Computed values

MnAg<sub>3</sub> [#139] | MACE-MPA-0 (machine-learned potential) (remark: not the ground state) | E<sub>form</sub> 0.2 eV per atom
Ta3NbW2Cu2 [Pmm2] | optB88-vdW (remark: doubtful: it includes the strain energy of another functional's geometry) | E<sub>form</sub> 0.0 eV per atom
LiAg2TaSe4 [I-4] | SOGGA | E<sub>form</sub> -0.4 eV per atom
Ni<sub>2</sub>V<sub>2</sub>Si<sub>3</sub>Ge [#99] | HSE06 | E<sub>form</sub> -0.2 eV per atom
K2BiSbO4 [C2] | PBEsol | E<sub>form</sub> -1.5 eV per atom
FeCo3N [Pm-3m] | PBEsol | E<sub>form</sub> -0.1 eV per atom
CuInSeS [#5], P1-ordered, unlike-pair fraction 50% | LDA (remark: doubtful: it includes the strain energy of another functional's geometry) | E<sub>form</sub> -0.4 eV per atom
Pb2Hg2SeTe3 [Pmm2] | PET-MAD-S 1.6 (machine-learned potential) | E<sub>form</sub> -0.3 eV per atom
Co<sub>3</sub>CuIn<sub>2</sub> [#156] | HSE06 (remark: doubtful: it includes the strain energy of another functional's geometry) | E<sub>form</sub> 0.2 eV per atom
Y<sub>2</sub>CrAlO<sub>6</sub> [#123] | PBEsol (remark: not the ground state) | E<sub>form</sub> -2.9 eV per atom
ReHfSe4 [Cmmm] | rMS-RPBEl | E<sub>form</sub> -0.3 eV per atom
LaCoPtSi<sub>2</sub> [#129] | PBEsol | E<sub>form</sub> -1.0 eV per atom